Calculated properties

MnZnSc4Se8 (F-43m) | mBJ | hole effective mass (harmonic mean over directions): 0.455 m₀ | largest atomic spin magnetic moment: 4.227 Bohr magnetons
caesium lead bromide (CsPbBr₃) (P4/mbm), -1% uniaxial strain along [100] | PBEsol | strain energy: 0.165 meV atom⁻¹ | axial stress under uniaxial loading (tensile positive): -0.123 GPa
SrFeAlSe₄ (strontium iron aluminum selenide) (P4/nbm), at 1 GPa | HSE06 | largest atomic spin magnetic moment: 3.844 Bohr magnetons
In₃Ga₅As₇Sb (Pm) | r²SCAN | calculated energy band gap: 0.00 eV
Al₈N₄P₂SbAs (Cm) | PBEsol | DOS near E_F (about ±0.4 eV): 0.172 states/eV per atom
CoBiO3 (Pm-3m) | LDA (VWN) | total magnetic moment per atom: 0.26 μB per atom
normal spinel magnesium orthostannate | LAK | hole effective mass (harmonic mean over directions): 0.874 m₀
intermetallic Co₃Ni₃In₂ (R3m) | PET-OMat-S (machine-learned potential) | mean atomic volume: 13.2 Å3/atom
Pb₂Cd₂SSe₃ (Cm), at 3 GPa | r²SCAN | mean atomic volume: 24.3 Å3/atom
Ir2Al3 (P63/mmc), at 6 GPa | LDA | DOS near E_F (about ±0.2 eV): 0.313 states/eV per atom
intermetallic Pd₄Ag₂ZnCd (P4/mmm) | r²SCAN | E_f: -0.31 eV atom⁻¹
BaTa2S6 (C2/m), -1% biaxial strain in the (100) plane | mTASK | calculated energy band gap: 1.91 eV